Simulation summary

Co4GaY [F-43m, No. 216]
functional: r2SCAN
spectral reflectance R(λ) at 450 nm: 54 %
spectral reflectance R(λ) at 550 nm: 59 %
spectral reflectance R(λ) at 633 nm: 55 %
spectral reflectance R(λ) at 650 nm: 54 %

Au2Al2Bi [I4/mmm]
functional: r2SCAN
spectral reflectance R(λ) at 450 nm: 70 %
spectral reflectance R(λ) at 550 nm: 70 %
spectral reflectance R(λ) at 633 nm: 73 %
spectral reflectance R(λ) at 650 nm: 74 %

Sc5BSe4 [I4/m]
functional: r2SCAN
spectral reflectance R(λ) at 450 nm: 29 %
spectral reflectance R(λ) at 550 nm: 30 %
spectral reflectance R(λ) at 633 nm: 31 %
spectral reflectance R(λ) at 650 nm: 32 %

AlAs4Ca2Ni3 [P-4m2, No. 115]
functional: r2SCAN
spectral reflectance R(λ) at 450 nm: 42 %
spectral reflectance R(λ) at 550 nm: 38 %
spectral reflectance R(λ) at 633 nm: 36 %
spectral reflectance R(λ) at 650 nm: 37 %

AlCu4Zn4 [I4/mmm, No. 139]
functional: r2SCAN
spectral reflectance R(λ) at 450 nm: 69 %
spectral reflectance R(λ) at 550 nm: 69 %
spectral reflectance R(λ) at 633 nm: 72 %
spectral reflectance R(λ) at 650 nm: 72 %

Ag2Pt3 [P-3m1, No. 164]
functional: r2SCAN
spectral reflectance R(λ) at 450 nm: 56 %
spectral reflectance R(λ) at 550 nm: 64 %
spectral reflectance R(λ) at 633 nm: 69 %
spectral reflectance R(λ) at 650 nm: 70 %

Ca2Cu4Ge3Mg [P-4m2, No. 115]
functional: r2SCAN
spectral reflectance R(λ) at 450 nm: 43 %
spectral reflectance R(λ) at 550 nm: 47 %
spectral reflectance R(λ) at 633 nm: 61 %
spectral reflectance R(λ) at 650 nm: 61 %

AsLa5Se4 [I4/mmm, No. 139]
functional: r2SCAN+rVV10
spectral reflectance R(λ) at 450 nm: 19 %
spectral reflectance R(λ) at 550 nm: 19 %
spectral reflectance R(λ) at 633 nm: 17 %
spectral reflectance R(λ) at 650 nm: 18 %